DFT results

With HSE06, we obtain for Na2ZnSnSe4 (space group I-42m, tetragonal) (at 2 gigapascals) a volume of 22.9 Å³/atom.
Calculations on TiMnV4Mo2 (space group Pmmn) (-2.4% biaxial strain in the (001) plane, other dimensions held) with r²SCAN yield a density of states within about 0.4 eV of the Fermi level of 0.983 states/eV per atom and a mean in-plane stress, positive in tension of -11.89 GPa.
Calculations on SrCo2NiF8 (space group P2/m, monoclinic) with MACE-MPA-0 (machine-learned potential) (remark: not the ground state; doubtful) yield a volume of 13.9 Å³/atom.
With r²SCAN-L, we obtain for La2Ni4GaSi3 (space group P-4m2, tetragonal) a density of states within about 0.2 eV of the Fermi level of 0.696 states/eV per atom.
Calculations on Sr2SnI6 (space group R-3m, rhombohedral) (at 1 gigapascals) with HSE06+D3 yield a computed band gap of 2.42 eV.
With MACE-MPA-0 (machine-learned potential), we obtain for RuPd3Ge2Si2 (space group P4mm, tetragonal) ((001) biaxial strain, ε = +0.75%) an energy relative to the unstrained cell of 0.936 meV/atom and a mean in-plane stress, positive in tension of 1.341 GPa.
Calculations on Y2Al3 (space group Cmcm, orthorhombic) (constrained to the Y2Ga3 lattice) with PBEsol yield a computed band gap of 0.00 eV.
Calculations on GaBNAs (space group Cmm2, orthorhombic) with RPA@r²SCAN (remark: doubtful: it includes the strain energy of another functional's geometry) yield a formation energy of -0.05 eV/atom.